compound, symmetry, case, theory, remark, result
monoclinic HfO2(010) between Mo(110) electrodes with 5.6 more O per nm², -, "interstitial O (3.8 Å into the monoclinic HfO2(010) from the electrode's outer plane; nearest its centre are O at 0.0 Å, Hf at 2.1 Å and Hf at 2.1 Å) in a stack", PBEsol on r²SCAN geometries, atoms' shifts narrowly missed their lab check; one small model of the interface; includes a wider rearrangement of the stack; atoms move off their sites, "initial-state Hf 4f core-level shift (CLS) in binding energy due to the defect for a single atom at 2.1 Å from its centre (3rd highest in value of 3 inequivalent sites there) -0.13 eV; defect-induced Hf 4f core-level binding energy shift (initial-state approximation, single atom at 2.1 Å from the defect centre, 2nd highest in value of 3 groups there) -0.04 eV; defect-induced initial-state Hf 4f binding-energy shift for one atom 2.1 Å from the defect center (highest value among 3 site types at that distance) 0.07 eV; defect-induced initial-state O 1s core-level shift for one atom 2.5 Å from the defect center 0.01 eV; defect-induced initial-state O 1s core-level shift for one atom 2.6 Å from the defect center 0.02 eV; defect-induced initial-state O 1s core-level shift for one atom 2.7 Å from the defect center -0.01 eV"
initially adsorbate-free p(2×2) asymmetric-dimer Si(100) slab with F added at an areal density of 13.5 nm⁻², -, "one impact of a neutral 15 eV Ar atom, normal incidence, aimed at a point 0.1 Å from the middle of the widest gap between the top atoms, trajectory passing 1.44 Å from F 0.5 Å below the top and 0.89 Å from Si 3.5 Å below the top, slab at 0 K, depth measured down from the host's highest atom, negative above it", r²SCAN molecular dynamics, "one trajectory, not a mean", distance from the projectile to the nearest atom at 1.3 fs 3.26 angstrom; distance from the projectile to the nearest atom at 8.9 fs 2.90 angstrom; distance from the projectile to the nearest atom at 16.6 fs 2.66 angstrom; distance from the projectile to the nearest atom at 24.3 fs 2.17 angstrom; distance from the projectile to the nearest atom at 32.6 fs 1.93 angstrom; distance from the projectile to the nearest atom at 41.7 fs 2.15 angstrom
Re, P63/mmc, Mg solute atom at an Re lattice site near the I2 SF on (0001), r²SCAN, -, "net atomic charge of Mg from Bader analysis, site nearest the fault plane 1.60 e; d_min(Mg–X) at the site nearest the fault plane, X = any neighboring atom 2.793 angstrom; Q_Bader(Mg), far from the fault 1.59 e; Mg nearest-neighbour distance far from the fault plane 2.774 angstrom; relaxation volume at a bulk-like site far from the fault plane 1.5 Å3"
gaseous WO2(NMe2)2, -, name: bis(dimethylamido)dioxotungsten, binary-encounter-Bethe (BEB) theory on G0W0 levels//ωB97X-D3(BJ), not checked against measurements, total electron impact ionisation cross-section at 10 eV 0.217 Å²; total electron impact ionisation cross-section at 12 eV 0.933 Å²; total electron impact ionisation cross-section at 15 eV 3.13 Å²; total electron impact ionisation cross-section at 20 eV 8.34 Å²; total electron impact ionisation cross-section at 30 eV 16.1 Å²; total electron impact ionisation cross-section at 50 eV 22.8 Å²
amorphous In-Ga-Zn-O (In:Ga:Zn = 2:3:1), -, "Ga atom (bonded to 6 O at 1.92 to 2.09 Å), quenched sample no. 4, free of defects", LAK on r²SCAN geometries, such values missed their lab check; a learned potential made the glass, gallium-71 quadrupolar coupling C_Q -11.5 MHz
amorphous In-Ga mixed oxide with a molar In-to-Ga ratio of 1:2, -, "Ga atom (bonded to 5 O; 2.43 Å from the defect) at interstitial H (charge -1; as a hydroxyl; nearest metals Ga at 2.3 Å, Ga at 2.4 Å, Ga at 2.6 Å, Ga at 3.0 Å and In at 3.3 Å)", LAK on r²SCAN geometries, "such values missed their lab check; a learned potential made the glass; metals trap two of the electrons, and in HSE06 such forms are almost never as stable as charge +1", gallium-71 quadrupolar coupling C_Q -10.8 MHz
unsupported (111) nanosheet comprising 6 cationic layers of orthorhombic Pca21-HfO2, -, "polar axis c, OH⁻ and H⁺ added on the positive and negative faces (1 × each), co-doped 2 Gd for Hf and 1 O vacancy per 45 Å² cell, dopants in the negative face's top cation layer", LDA on r²SCAN+rVV10 geometries, not checked against measurements; includes a lasting rearrangement of the host; sensitive to the arrangement of H, change in vacuum-level discontinuity on dopant incorporation (surface with positive polarization charge minus surface with negative polarization charge) 0.95 eV
amorphous In-Ga-Zn-O (In:Ga:Zn = 1:2:1), -, "O atom (bonded to 1 In, 1 Ga and 1 Zn; 3.40 Å from the defect) at an O vacancy (charge 0; the missing O was bonded to 1 In and 2 Ga; nearest metals Ga at 1.4 Å, Ga at 1.5 Å, In at 3.3 Å, In at 3.4 Å and Ga at 3.5 Å)", r²SCAN, such values missed their lab check; a learned potential made the glass; includes a lasting rearrangement of the glass, oxygen-17 quadrupolar coupling C_Q 3.60 MHz; EFG tensor asymmetry 0.68
B4C, Cm, Mn(i) defect, r²SCAN, -, "d_min(Mn–B), q = +2 2.04 angstrom; d_min(Mn–B), q = +1 2.02 angstrom; d_min(Mn–B), q = -1 1.90 angstrom; d_min(Mn–B), q = -2 1.93 angstrom"
amorphous In-Ga oxide (In:Ga = 2:1), -, "In atom (bonded to 7 O; 3.62 Å from the defect) at interstitial H (charge -1; as H on metal; nearest metals In at 2.0 Å, In at 2.0 Å, Ga at 3.0 Å, Ga at 3.2 Å and In at 3.5 Å)", r²SCAN, "not checked against measurements; a learned potential made the glass; usually not the lowest form at this charge; includes a lasting rearrangement of the glass; without the cell's charged background, about 0.2 eV higher per unit of positive charge; with the core hole its sign may differ", "In 1s binding energy shift without final-state effects, relative to the In average in the defect-free film -0.33 eV; initial-state In 1s core-level binding energy shift relative to the same atom in the defect-free structure 0.00 eV"
zero-bias MIM junction of FE ZrO2(001) (Pca2_1) with W(110) on both sides, -, "8 cation planes thick, bcc W strained to fit the film, abrupt single-domain model, polarization counted from cubic fluorite, with 1/2 H added for each outermost cation at its top interface, polarized toward the top interface, at the interface that the polarization points toward", r²SCAN+rVV10, not checked against measurements, "d(outermost film cations–first electrode plane) 2.62 angstrom; corrugation of the electrode plane nearest the film 0.32 angstrom; QTAIM charge per unit area on the closer half of the electrode 1.51 e/nm²; avg. Bader charge, outermost film H -0.51 e; avg. Bader charge, outermost film O -1.27 e; maximum H–cation rumpling at the film's termination (positive for H outward) 1.39 angstrom"
Pt, Fm-3m, "In on Pt's site next to a vacancy of Pt, in the lowest form on its migration path", PBEsol, this method missed its lab check, lowest principal elastic dipole moment (positive sign: defect expands the lattice) -7.0 eV; second-largest principal component of the elastic dipole tensor (positive if the defect expands the lattice) -4.8 eV; largest principal value of the elastic dipole tensor (positive for lattice expansion) -4.3 eV
zinc-blende GaAs, -, "(V(As)–Mg(Ga)) defect complex, charge +1, spin 1/2, about C3v symmetry, nucleus: As with 4 Ga at 2.43 to 2.49 Å, 2.43 Å from the atom with the most spin, mean of 3 alike", PBEsol on HSE06 geometries, this charge is never the stable one; not fully relaxed; the isotropic part lacks core polarization; in a test radical the isotropic part was over 25% off the all-electron value, A_iso(⁷⁵As) -1.64 MHz; ⁷⁵As anisotropic hyperfine constant b (A∥ = a + 2b) 5.69 MHz
amorphous In-Ga-Zn-O (In:Ga:Zn = 3:2:1), -, "O atom (bonded to 2 In and 2 Ga; 3.23 Å from the defect) at an O vacancy (charge 0; the missing O was bonded to 1 In, 2 Ga and 1 Zn; nearest metals Ga at 1.8 Å, In at 1.8 Å, Zn at 2.5 Å, Ga at 2.5 Å and Ga at 3.5 Å)", HSE06 on r²SCAN geometries, such values missed their lab check; a learned potential made the glass, oxygen-17 quadrupolar coupling C_Q 3.07 MHz
stibnite Sb2S3, -, "Ag(Sb) defect, Wyckoff 4c, CN = 6 (S), d_avg = 2.84 Å, μ_i = μ_i(elemental phase)", rev-vdW-DF2 with HSE06 band edges, a lower state may be missing; not checked against measurements, "formation energy for E_F in the middle of the band gap 0.82 eV; energetically most favorable charge state, Fermi level halfway between VBM and CBM -2 e"
beta-Si3N4, P63/m, "(P(Si)–B(Si)) defect complex, charge +1, C1 symmetry, local vibrational mode: the highest of 2 found about its light atoms, in a phonon gap", HSE06 at r²SCAN's lattice, "its lab check passed, but had no case like this; the defect has a further local mode, which wasn't calculated", harmonic wavenumber for a supercell of 84 lattice sites with single-k-point sampling 814 cm-1